hexagonal Cl2P2SbV [P-6m2] (constrained to the SbVP2Br2 lattice) was studied in PBE+D3(BJ), where its density of states within about 0.2 eV of the Fermi energy equals 0.536 states/eV per atom, its near-EF spin polarization equals 0.95 % and its largest local magnetic moment (spin contribution) equals 0.197 μ_B.
Within PBE, cubic ordered Hf0.75Ti0.25N [Pm-3m] (under biaxial strain of +3% in the (001) plane) is found to have a density of states within about 0.2 eV of the Fermi energy of 0.416 states/eV per atom, an energy difference ΔE with respect to the unstrained lattice of 33.40 meV per atom and an avg. in-plane stress (+ = tension) of 15.35 GPa.
Within r2SCAN, orthorhombic Ag3Cu3Sn2 [Pmm2] (under biaxial strain of -1% in the (001) plane) is found to have a density of states within about 0.2 eV of the Fermi energy of 0.266 states/eV per atom and an avg. in-plane stress (+ = tension) of -0.953 GPa.
Within revPBE, CoPtPd2Si4 [Pm] (+1.5% uniaxial strain along [001], other dimensions held) is found to have a density of states within about 0.2 eV of the Fermi energy of 0.277 states/eV per atom.
Within LDA+SOC, rock-salt zirconium nitride is found to have a density of states within about 0.2 eV of the Fermi energy of 0.340 states/eV per atom and a Fermi velocity averaged over the Fermi surface of 9.993 10⁵ m/s.
Within PBEsol, orthorhombic BaNbO6PbSr [Pmmm] is found to have a density of states within about 0.2 eV of the Fermi energy of 0.060 states/eV per atom.
Within SCAN, trigonal Al2CGeMg [P3m1] is found to have a density of states within about 0.2 eV of the Fermi energy of 0.136 states/eV per atom.
hexagonal CGeW2 [P63/mmc] was studied in PBEsol, where its density of states within about 0.2 eV of the Fermi energy equals 0.488 states/eV per atom.
hexagonal close-packed molybdenum was studied in optB88-vdW, where its density of states within about 0.2 eV of the Fermi energy equals 1.313 states/eV per atom and its Fermi velocity averaged over the Fermi surface equals 5.272 10⁵ m/s.
Within r2SCAN+D3(BJ), Pb5GeSi2 [Cm] is found to have a density of states within about 0.2 eV of the Fermi energy of 0.158 states/eV per atom.
TaNb2C3 [Immm] (-2.25% uniaxial strain along [001], other dimensions held) was studied in PW91, where its density of states within about 0.2 eV of the Fermi energy equals 0.333 states/eV per atom.
Within RPBE, orthorhombic Cu5PdSn2 [Pmm2] is found to have a density of states within about 0.2 eV of the Fermi energy of 0.308 states/eV per atom.
Au2SiP2 [Cmcm] (at 4.5 GPa) was studied in LDA, where its density of states within about 0.2 eV of the Fermi energy equals 0.308 states/eV per atom.
Within AM05, tetragonal Al2CoNi [P4/mmm] is found to have a density of states within about 0.2 eV of the Fermi energy of 0.572 states/eV per atom and a Fermi velocity averaged over the Fermi surface of 3.822 10⁵ m/s.
Within PBEsol, tetragonal O6PbSrTa2 [P4/mmm] (under biaxial strain of +1.5% in the (110) plane) is found to have a density of states within about 0.2 eV of the Fermi energy of 0.363 states/eV per atom, an energy difference ΔE with respect to the unstrained lattice of 4.564 meV per atom and an avg. in-plane stress (+ = tension) of 3.587 GPa.
1T-PtSe2 [P-3m1] (at 1 GPa) was studied in PBE+D3(BJ), where its density of states within about 0.2 eV of the Fermi energy equals 0.244 states/eV per atom.